{"compound": "H2O* + I* → HI* + OH* over the Al-terminated γ-TiAl (110) surface", "method": "RPBE//rev-vdW-DF2", "remark": "not checked against measurements", "reaction energy (each species adsorbed separately) [eV]": 0.57}
{"compound": "dissociation of adsorbed HCN into adsorbed CH and N on Ni/Si-terminated NiSi(010) (b < a < c setting)", "method": "optB88-vdW//rev-vdW-DF2", "remark": "not checked against measurements", "reaction energy (each species adsorbed separately) [eV]": -0.76}
{"compound": "SiHSiH(a) → 2 SiH(a) over Ru(10-15)", "method": "optB88-vdW//rev-vdW-DF2", "remark": "not checked against measurements; an adsorbate has partly split", "reaction energy (each species adsorbed separately) [eV]": -0.13}
{"compound": "CoSi(100), Co/Si-terminated: CCCC* → 2 C2*", "method": "r2SCAN+rVV10//rev-vdW-DF2", "remark": "not checked against measurements; the slab's lower magnetic state isn't used", "reaction energy (each species adsorbed separately) [eV]": -0.54}
{"compound": "amorphous SiO2 with 4.1 OH per nm²", "system": "reaction [CHO2]* + Ru(tmm)(CO)3 → [CHO2]Ru(tmm)(CO)2* + CO (Ru(tmm)(CO)3 = tricarbonyl(trimethylenemethane)ruthenium) at a full inhibitor layer of HCOOH (bound by HCOOH + OH* → CHO2* + H2O; 4.1 per nm²), 1.45 nm² cell", "method": "HSE06-D3(BJ)//r2SCAN+rVV10", "remark": "not checked against measurements; one patch of a glass that a learned potential made; the separated products may be too high; the slab has a lower form", "reaction energy (from the separated reactants to the separated products) [eV]": 1.22}
{"compound": "surface dissociation step OSiO* + * → SiO* + O* on Al/Co-terminated CoAl(110)", "method": "RPBE//rev-vdW-DF2", "remark": "not checked against measurements", "reaction energy (each species adsorbed separately) [eV]": 0.45}
{"compound": "reaction SiH4* + F* → SiH3* + HF* on the Mo(110) surface", "method": "optB88-vdW//rev-vdW-DF2", "remark": "not checked against measurements", "reaction energy (each species adsorbed separately) [eV]": 1.37}
{"compound": "Si30C10O55H30 supercell representing OSG (SiCOH) with 1 terminal methyl per 3 Si", "system": "reaction Si-CH3 + NH3 → Si-NH2 + CH4 of one molecule with one Si-CH3 bond, one bond chosen as representative, 1.83 Å long, coordination 3 O + 1 C at the attacked Si and 3 H + 1 Si at the leaving C, angles to the bond at that C 110°, 111°, 111°", "method": "r2SCAN on r2SCAN+rVV10 geometries", "remark": "the same calculation in r2SCAN+rVV10 missed its lab check on reaction energies; the glass is a bond-switching model", "reaction energy (from the free gas and the empty glass, with the by-product removed to the gas, negative if favourable) [eV]": -0.69}
{"compound": "the reaction cyclo[C(CH2CH3)CH2CH2CHCH]* → EtCpH* + H* on Rh(111)", "system": "EtCpH: 1-ethylcyclopentadiene", "method": "optB88-vdW//rev-vdW-DF2", "remark": "not checked against measurements", "reaction energy (each species adsorbed separately) [eV]": -0.34}
{"compound": "the reaction Zn(C2H5)* + IrCl3* → Zn(C2H5)Cl* + IrCl2* on Ir(111)", "method": "optB88-vdW//rev-vdW-DF2", "remark": "this method puts whole depositions too far uphill; a bond is so stretched that an adsorbate may be little more than its pieces", "reaction energy (each species adsorbed separately) [eV]": -0.12}
{"compound": "hydroxylated monoclinic-phase HfO2 (001), bridging OH site density 7.6 per nm²", "system": "reaction O-H* + O-HfCl3* → (O)2HfCl2* + HCl (later ligand exchange; following O-H* + HfCl4 → O-HfCl3* + HCl; the grafted Hf is bonded to two O and one OH of the surface; one surface proton has also moved), 1.06 nm² supercell", "method": "HSE06-D3(BJ)//r2SCAN+rVV10", "remark": "not checked against measurements; may be largely strain", "reaction energy (to the separated products) [eV]": 1.88, "reaction energy (to the adsorbed products, before desorption) [eV]": 1.40, "desorption energy of the gaseous product [eV]": 0.48}
{"compound": "TiBr4(ads) → TiBr3(ads) + Br(ads) on Al-terminated Al3Ti(110)", "method": "rev-vdW-DF2", "remark": "this method puts whole depositions too far uphill; the program warned about an electronic state", "reaction energy (each species adsorbed separately) [eV]": 0.18}